Calculated properties

We ran DFT-r2SCAN on Cu2TaF8 (P-3m1, No. 164) and found that its magnitude of the Cu spin magnetic moment with spin-orbit coupling is 0.41 μ_B and its net spin magnetic moment including spin–orbit interaction is 0.99 μB per formula unit. We ran DFT-r2SCAN on GdCo12B6 (R-3m, No. 166) and found that its atomic volume is 9.8 A^3/atom. We ran r2SCAN shifted to the HSE06 gap on AcBiV2O8 (I-4m2) and found that its RI at 589 nm (polarization ⊥ c) is 2.10 and its n (E ∥ c, λ = 589 nm) is 2.32. When Ba2Ga2Ge2As (C2/m, No. 12) is calculated with DFT-r2SCAN, the ωp is 3.23 eV, the vF,rms is 5.64 ×10⁵ m/s, the product of electrical resistivity ρ and carrier mean free path λ is 28.5 ×10⁻¹⁶ Ω m², the minimum plasma frequency is 2.49 eV, the maximum plasma frequency is 3.70 eV and the electrical resistivity times electron mean free path (ρ·λ) for transport along the best axis is 22.2 ×10⁻¹⁶ Ω m². When 99Ru Mössbauer spectroscopy of Mg2Ru5P3 (Cmc2_1, No. 36) is calculated with DFT-r2SCAN, the ⟨δ⟩ relative to Ru metal is -0.44 mm/s. When U3Ni3Sn4 (I-43d, No. 220) is calculated with DFT-r2SCAN, the Im ε_inter at ħω = 3 eV is 14 and the Im ε_inter at ħω = 5 eV is 10. We ran DFT-r2SCAN on SrLaAuS3 (Cmcm, No. 63) and found that its hole effective mass along the a axis is 0.80 m_e, its hole effective mass along c is 1.4 m_e and its b-axis hole mass mh,b is 2.6 m_e. When Zr2Rh2In (P4/mbm) is calculated with DFT-r2SCAN, the Im ε_inter at ħω = 3 eV is 18 and the Im ε_inter at ħω = 5 eV is 12. When PdCu14As (Amm2) is calculated with DFT-r2SCAN, the Pd 4d PDOS at EF (states/eV/Pd atom) is 0.28, the Cu 3d PDOS at EF (states/eV/Cu atom) is 0.12, the As 4s PDOS at EF (states/eV/As atom) is 0.083 and the As 4p PDOS at EF (states/eV/As atom) is 0.53. We ran r2SCAN+U+rVV10 on CsCrBr3 (C2/c, No. 15) and found that its main component Vzz of the EFG tensor at Cs is 4.06 ×10²¹ V/m², its η of the EFG at Cs is 0.03, its modulus of the cesium nuclear quadrupole coupling e²Qq/h is 0.337 MHz, its frequency of the uppermost Cs NQR line is 0.072 MHz, its main component Vzz of the EFG tensor at Cr is -7.31 ×10²¹ V/m² and its η of the EFG at Cr is 0.40. When HfTaO3N (P2_1, No. 4) is calculated with DFT-r2SCAN, the bandgap pressure coefficient αP is -3.1 meV/GPa, the theoretical hydrostatic deformation potential of the gap (dE_g/dlnV) is 0.73 eV, the theoretical direct-gap volume deformation potential aV is 0.33 eV and the K is 239 GPa. When FrHS2O6F2 (C2/c, No. 15) is calculated with DFT-r2SCAN, the H 1s orbital occupancy per atom is 0.4, the barycentre of the filled part of the H 1s band referenced to the valence band edge Ev is -8.75 eV, the S 3p orbital occupancy per atom is 1.3, the barycentre of the filled part of the S 3p band referenced to the valence band edge Ev is -5.94 eV, the O 2p orbital occupancy per atom is 4.8 and the barycentre of the filled part of the O 2p band referenced to the valence band edge Ev is -2.55 eV.